- CsSc(SH)4 in #82: derived from G0W0 with the Bethe-Salpeter equation (from r2SCAN) calculated mismatch between the optical gap and 4.4 eV 0.07 eV